r²SCAN gives a neutral vacancy on the N sublattice in ScTi<sub>4</sub>N<sub>5</sub> in C2/m a vacancy-induced change in total magnetic moment of 0.00 μB.
r²SCAN gives a neutral vacancy on the O sublattice in Li<sub>4</sub>Cu<sub>3</sub>Mn<sub>3</sub>Sb<sub>2</sub>O<sub>16</sub> in Cm a vacancy-induced change in total magnetic moment of 5.98 μB.
r2SCAN+rVV10 predicts that a neutral vacancy on the Se sublattice in Tl<sub>2</sub>HgSnSe<sub>4</sub> in I-42m has a vacancy-induced change in total magnetic moment of 0.00 μB.
r²SCAN predicts that a neutral vacancy on the La sublattice in La<sub>3</sub>Ag<sub>4</sub>Al<sub>4</sub> in Immm has a vacancy-induced change in total magnetic moment of 0.00 μB.